CrMoPt₈ (space group P4/m, No. 83) was studied in PET-OMat-S (machine-learned potential) (remark: without LO-TO splitting), where its highest Γ-point phonon frequency equals 197 cm⁻¹.

Within mBEEF, HfSeTe (space group P3m1, No. 156) (under uniaxial strain of +3.6% in the [11-20] direction, other dimensions fixed) is found to have an electronic DOS in a window of about ±0.2 eV centered on the Fermi energy of 0.163 states/eV per atom.

As measured, MgSiO3 (enstatite, Pbca) at ambient pressure has a band gap of 8.8 eV (300 K, normal-incidence specular reflectance). MgSiO3 (space group R32) (at 4 GPa) was studied in evGW0@r2SCAN, where its theoretical minimum direct band gap equals 9.110 eV.

Within PET-OMat-S (machine-learned potential), MgBi2O6 (space group P42/mnm) (-0.5% biaxial strain in the (001) plane) is found to have a cell volume per atom of 13.3 Å^3/atom.

Within M06-SX, ordered Cd₀.₆Mg₀.₄Se₀.₂Te₀.₈ (space group I-4m2, No. 119) is found to have a theoretical minimum direct band gap of 2.000 eV.

Sr₂GaGe (space group Amm2, No. 38) was studied in DFT (PBEsol), where its frequency of the lowest Γ-point optical mode (negative values denote imaginary frequencies) equals 93.61 cm⁻¹.

Within AM05, Mg2SiTe4 (space group I-42m) is found to have an average electron effective mass of 0.67 mₑ.

LuIn3C6N12 (space group R3) was studied in r2SCAN+SOC, where its hole effective mass m_h* harmonically averaged over directions equals 1.568 mₑ and its Lu₂C₃N₆–In₂C₃N₆ mixing energy (R-3c endmembers as reference) equals 4.828 meV atom⁻¹.